First-principles data

formula	symmetry	system	functional	remark	change in unrelaxed cleavage energy per As atom with respect to the pristine crystal [eV]	maximum traction under rigid separation (estimated at the r2SCAN peak-traction opening) [GPa]	relative change in cohesive strength vs. the pure crystal (estimated at the r2SCAN peak-stress separation) [%]
Mo	Im3̄m	(100) cleavage through a layer of substitutional As on Mo sites, 2.52 As atoms/nm² (1 per 4 primitive surface cells), charge-neutral supercell, cleaved between atomic layers 1.58 Å apart	PBEsol on rescaled r²SCAN geometries	not checked against measurements; may be of another magnetic state	-2.50	37.9	-10.1